MoOCl3(ads) on hex. MoSi2(10-11) (Si-term.) by rev-vdW-DF2 (remark: this method missed its lab check on binding energies; some starts fell apart, so it may be short-lived) → Gibbs adsorption energy within the harmonic approximation at 200 °C and 10 Pa -1.60 eV, Gibbs adsorption energy within the harmonic approximation at 300 °C and 10 Pa -1.29 eV, Gibbs adsorption energy within the harmonic approximation at 400 °C and 10 Pa -0.99 eV
Al(N(CH3)2)2(CH3O) adsorbed on Al-terminated Al3Ta(110) by rev-vdW-DF2 (remark: this method missed its lab check on binding energies) → Gibbs adsorption energy within the harmonic approximation at 200 °C and 10 Pa -1.69 eV, Gibbs adsorption energy within the harmonic approximation at 300 °C and 10 Pa -1.34 eV, Gibbs adsorption energy within the harmonic approximation at 400 °C and 10 Pa -0.99 eV
CH3CH(CH3)NCH2 adsorbed on Ni/Si-terminated NiSi(111) by r²SCAN+rVV10//rev-vdW-DF2 (remark: the same calculation in rev-vdW-DF2 missed its lab check on binding energies) → Gibbs adsorption energy within the harmonic approximation at 200 °C and 10 Pa -1.36 eV, Gibbs adsorption energy within the harmonic approximation at 300 °C and 10 Pa -1.07 eV, Gibbs adsorption energy within the harmonic approximation at 400 °C and 10 Pa -0.78 eV
Al(acac)(CH3)2* on Co(0001), acac: acetylacetonate by optB88-vdW//rev-vdW-DF2 (remark: the same calculation in rev-vdW-DF2 missed its lab check on binding energies) → Gibbs adsorption energy within the harmonic approximation at 200 °C and 10 Pa 0.25 eV, Gibbs adsorption energy within the harmonic approximation at 300 °C and 10 Pa 0.58 eV, Gibbs adsorption energy within the harmonic approximation at 400 °C and 10 Pa 0.91 eV
H2 adsorbed on Al-terminated Al3Ti(110) by optB88-vdW//rev-vdW-DF2 (remark: the same calculation in rev-vdW-DF2 missed its lab check on binding energies) → Gibbs adsorption energy within the harmonic approximation at 200 °C and 10 Pa 0.60 eV, Gibbs adsorption energy within the harmonic approximation at 300 °C and 10 Pa 0.73 eV, Gibbs adsorption energy within the harmonic approximation at 400 °C and 10 Pa 0.85 eV
C6H6 adsorbed on Ru/Si-terminated CsCl-type RuSi(110) by rev-vdW-DF2 (remark: this method missed its lab check on binding energies) → Gibbs adsorption energy within the harmonic approximation at 200 °C and 10 Pa 0.51 eV, Gibbs adsorption energy within the harmonic approximation at 300 °C and 10 Pa 0.76 eV, Gibbs adsorption energy within the harmonic approximation at 400 °C and 10 Pa 1.01 eV
CH3C(CH3)NH_ads on molybdenum (110) by r²SCAN+rVV10//rev-vdW-DF2 (remark: the same calculation in rev-vdW-DF2 missed its lab check on binding energies) → Gibbs adsorption energy within the harmonic approximation at 200 °C and 10 Pa -0.93 eV, Gibbs adsorption energy within the harmonic approximation at 300 °C and 10 Pa -0.65 eV, Gibbs adsorption energy within the harmonic approximation at 400 °C and 10 Pa -0.37 eV
cod adsorbed on Pt(111), cod: 1,5-cyclooctadiene by optB88-vdW//rev-vdW-DF2 (remark: the same calculation in rev-vdW-DF2 missed its lab check on binding energies) → Gibbs adsorption energy within the harmonic approximation at 200 °C and 10 Pa -0.66 eV, Gibbs adsorption energy within the harmonic approximation at 300 °C and 10 Pa -0.35 eV, Gibbs adsorption energy within the harmonic approximation at 400 °C and 10 Pa -0.04 eV
AlH2(CH2CHCH2)/NiAl(110) with mixed Al/Ni termination by optB88-vdW//rev-vdW-DF2 (remark: the same calculation in rev-vdW-DF2 missed its lab check on binding energies) → Gibbs adsorption energy within the harmonic approximation at 200 °C and 10 Pa -0.72 eV, Gibbs adsorption energy within the harmonic approximation at 300 °C and 10 Pa -0.44 eV, Gibbs adsorption energy within the harmonic approximation at 400 °C and 10 Pa -0.17 eV
atomic Cl adsorbed on Mo/N-terminated β-Mo2N(001) by rev-vdW-DF2 (remark: this method missed its lab check on binding energies) → Gibbs adsorption energy within the harmonic approximation at 200 °C and 10 Pa -3.25 eV, Gibbs adsorption energy within the harmonic approximation at 300 °C and 10 Pa -3.05 eV, Gibbs adsorption energy within the harmonic approximation at 400 °C and 10 Pa -2.85 eV
H2/CoSi(100) with mixed Co/Si termination by r²SCAN+rVV10//rev-vdW-DF2 (remark: the same calculation in rev-vdW-DF2 missed its lab check on binding energies; the slab's lower magnetic state isn't used) → Gibbs adsorption energy within the harmonic approximation at 200 °C and 10 Pa 0.17 eV, Gibbs adsorption energy within the harmonic approximation at 300 °C and 10 Pa 0.37 eV, Gibbs adsorption energy within the harmonic approximation at 400 °C and 10 Pa 0.57 eV
CH3NCCH2 adsorbed on Si-terminated IrSi(011) (axes b < a < c) by optB88-vdW//rev-vdW-DF2 (remark: the same calculation in rev-vdW-DF2 missed its lab check on binding energies) → Gibbs adsorption energy within the harmonic approximation at 200 °C and 10 Pa -1.00 eV, Gibbs adsorption energy within the harmonic approximation at 300 °C and 10 Pa -0.70 eV, Gibbs adsorption energy within the harmonic approximation at 400 °C and 10 Pa -0.41 eV
CH3CCH adsorbed on Ru(10-11) by optB88-vdW//rev-vdW-DF2 (remark: the same calculation in rev-vdW-DF2 missed its lab check on binding energies) → Gibbs adsorption energy within the harmonic approximation at 200 °C and 10 Pa -1.86 eV, Gibbs adsorption energy within the harmonic approximation at 300 °C and 10 Pa -1.60 eV, Gibbs adsorption energy within the harmonic approximation at 400 °C and 10 Pa -1.34 eV
Al(Me-amd)Cl2 adsorbed on Al/Ir-terminated IrAl(110), Me-amd: N,N'-dimethylacetamidinate by optB88-vdW//rev-vdW-DF2 (remark: the same calculation in rev-vdW-DF2 missed its lab check on binding energies) → Gibbs adsorption energy within the harmonic approximation at 200 °C and 10 Pa -0.45 eV, Gibbs adsorption energy within the harmonic approximation at 300 °C and 10 Pa -0.11 eV, Gibbs adsorption energy within the harmonic approximation at 400 °C and 10 Pa 0.23 eV
EtCpH adsorbed on Rh(111), EtCpH: 1-ethylcyclopentadiene by rev-vdW-DF2 (remark: this method missed its lab check on binding energies) → Gibbs adsorption energy within the harmonic approximation at 200 °C and 10 Pa -1.02 eV, Gibbs adsorption energy within the harmonic approximation at 300 °C and 10 Pa -0.72 eV, Gibbs adsorption energy within the harmonic approximation at 400 °C and 10 Pa -0.43 eV
SiO adsorbed on Al-terminated γ-TiAl(110) by optB88-vdW//rev-vdW-DF2 (remark: the same calculation in rev-vdW-DF2 missed its lab check on binding energies; some starts fell apart, so it may be short-lived) → Gibbs adsorption energy within the harmonic approximation at 200 °C and 10 Pa -1.78 eV, Gibbs adsorption energy within the harmonic approximation at 300 °C and 10 Pa -1.53 eV, Gibbs adsorption energy within the harmonic approximation at 400 °C and 10 Pa -1.28 eV
SiH2Cl2 adsorbed on the TiSi2 (131) facet terminated by silicon and titanium (C54 structure, a axis shortest, c axis longest) by RPBE//rev-vdW-DF2 (remark: the same calculation in rev-vdW-DF2 missed its lab check on binding energies; some starts fell apart, so it may be short-lived) → Gibbs adsorption energy within the harmonic approximation at 200 °C and 10 Pa 0.55 eV, Gibbs adsorption energy within the harmonic approximation at 300 °C and 10 Pa 0.80 eV, Gibbs adsorption energy within the harmonic approximation at 400 °C and 10 Pa 1.04 eV
SiBr3N(CH3)2 adsorbed on Si-terminated TiSi(210) (axes b < c < a) by rev-vdW-DF2 (remark: this method missed its lab check on binding energies) → Gibbs adsorption energy within the harmonic approximation at 200 °C and 10 Pa 0.36 eV, Gibbs adsorption energy within the harmonic approximation at 300 °C and 10 Pa 0.64 eV, Gibbs adsorption energy within the harmonic approximation at 400 °C and 10 Pa 0.92 eV
AlH(CH3)2 on Al-terminated θ-CuAl2(001) by rev-vdW-DF2 (remark: this method missed its lab check on binding energies) → Gibbs adsorption energy within the harmonic approximation at 200 °C and 10 Pa -0.23 eV, Gibbs adsorption energy within the harmonic approximation at 300 °C and 10 Pa 0.02 eV, Gibbs adsorption energy within the harmonic approximation at 400 °C and 10 Pa 0.28 eV
CH3I adsorbed on the Si-terminated TaSi2(10-12) surface by r²SCAN+rVV10//rev-vdW-DF2 (remark: the same calculation in rev-vdW-DF2 missed its lab check on binding energies) → Gibbs adsorption energy within the harmonic approximation at 200 °C and 10 Pa 0.48 eV, Gibbs adsorption energy within the harmonic approximation at 300 °C and 10 Pa 0.71 eV, Gibbs adsorption energy within the harmonic approximation at 400 °C and 10 Pa 0.92 eV
C2H4 adsorbed on the Si-terminated CoSi2(111) surface by rev-vdW-DF2 (remark: this method missed its lab check on binding energies) → Gibbs adsorption energy within the harmonic approximation at 200 °C and 10 Pa 0.49 eV, Gibbs adsorption energy within the harmonic approximation at 300 °C and 10 Pa 0.74 eV, Gibbs adsorption energy within the harmonic approximation at 400 °C and 10 Pa 1.00 eV
C2H4_ads on iridium (111) by r²SCAN+rVV10//rev-vdW-DF2 (remark: the same calculation in rev-vdW-DF2 missed its lab check on binding energies) → Gibbs adsorption energy within the harmonic approximation at 200 °C and 10 Pa -0.35 eV, Gibbs adsorption energy within the harmonic approximation at 300 °C and 10 Pa -0.10 eV, Gibbs adsorption energy within the harmonic approximation at 400 °C and 10 Pa 0.15 eV
CH3C(CH3)NC(CH3)O_ads on copper (111) by rev-vdW-DF2 (remark: this method missed its lab check on binding energies) → Gibbs adsorption energy within the harmonic approximation at 200 °C and 10 Pa 0.70 eV, Gibbs adsorption energy within the harmonic approximation at 300 °C and 10 Pa 1.02 eV, Gibbs adsorption energy within the harmonic approximation at 400 °C and 10 Pa 1.33 eV
SiH2(CH3)2_ads on nickel (111) by optB88-vdW//rev-vdW-DF2 (remark: the same calculation in rev-vdW-DF2 missed its lab check on binding energies; some starts fell apart, so it may be short-lived) → Gibbs adsorption energy within the harmonic approximation at 200 °C and 10 Pa 0.66 eV, Gibbs adsorption energy within the harmonic approximation at 300 °C and 10 Pa 0.87 eV, Gibbs adsorption energy within the harmonic approximation at 400 °C and 10 Pa 1.08 eV
CH3C(O)CHCCH2 on (010)-oriented ScSi with a mixed Sc/Si terminating layer (crystal axes chosen so that c < a < b) by optB88-vdW//rev-vdW-DF2 (remark: the same calculation in rev-vdW-DF2 missed its lab check on binding energies; the program warned about an electronic state) → Gibbs adsorption energy within the harmonic approximation at 200 °C and 10 Pa -2.36 eV, Gibbs adsorption energy within the harmonic approximation at 300 °C and 10 Pa -2.06 eV, Gibbs adsorption energy within the harmonic approximation at 400 °C and 10 Pa -1.76 eV
CH2CO_ads on tungsten (110) by optB88-vdW//rev-vdW-DF2 (remark: the same calculation in rev-vdW-DF2 missed its lab check on binding energies) → Gibbs adsorption energy within the harmonic approximation at 200 °C and 10 Pa -1.55 eV, Gibbs adsorption energy within the harmonic approximation at 300 °C and 10 Pa -1.28 eV, Gibbs adsorption energy within the harmonic approximation at 400 °C and 10 Pa -1.00 eV
CH4 adsorbed on Al-terminated RuAl(100) by optB88-vdW//rev-vdW-DF2 (remark: the same calculation in rev-vdW-DF2 missed its lab check on binding energies) → Gibbs adsorption energy within the harmonic approximation at 200 °C and 10 Pa 0.64 eV, Gibbs adsorption energy within the harmonic approximation at 300 °C and 10 Pa 0.79 eV, Gibbs adsorption energy within the harmonic approximation at 400 °C and 10 Pa 0.93 eV
AlFI2/RhAl(110) with mixed Al/Rh termination by rev-vdW-DF2 (remark: this method missed its lab check on binding energies; a bond is so stretched that an adsorbate may be little more than its pieces; some starts fell apart, so it may be short-lived) → Gibbs adsorption energy within the harmonic approximation at 200 °C and 10 Pa -1.82 eV, Gibbs adsorption energy within the harmonic approximation at 300 °C and 10 Pa -1.56 eV, Gibbs adsorption energy within the harmonic approximation at 400 °C and 10 Pa -1.31 eV
SiH3Cl adsorbate on the silicon-terminated (112) face of tetragonal-phase WSi2 by rev-vdW-DF2 (remark: this method missed its lab check on binding energies) → Gibbs adsorption energy within the harmonic approximation at 200 °C and 10 Pa 0.74 eV, Gibbs adsorption energy within the harmonic approximation at 300 °C and 10 Pa 0.95 eV, Gibbs adsorption energy within the harmonic approximation at 400 °C and 10 Pa 1.16 eV
atomic F adsorbed on Si-terminated NbSi2(10-12) by optB88-vdW//rev-vdW-DF2 (remark: the same calculation in rev-vdW-DF2 missed its lab check on binding energies) → Gibbs adsorption energy within the harmonic approximation at 200 °C and 10 Pa -4.10 eV, Gibbs adsorption energy within the harmonic approximation at 300 °C and 10 Pa -3.88 eV, Gibbs adsorption energy within the harmonic approximation at 400 °C and 10 Pa -3.67 eV
cyclo[CH(SiH3)CHCHCHCH] adsorbate on the Ni-terminated δ-Ni2Si(100) facet (axes b < a < c) by rev-vdW-DF2 (remark: this method missed its lab check on binding energies) → Gibbs adsorption energy within the harmonic approximation at 200 °C and 10 Pa -1.60 eV, Gibbs adsorption energy within the harmonic approximation at 300 °C and 10 Pa -1.29 eV, Gibbs adsorption energy within the harmonic approximation at 400 °C and 10 Pa -0.98 eV